DFT results

r2SCAN+rVV10 predicts that Al$_2$SnTe [I$\bar{4}$2d] has a static permittivity that screens a point charge of 13.4. r2SCAN+rVV10 predicts that Pb$_2$SeS [R$\bar{3}$m] has a static permittivity that screens a point charge of 206.2.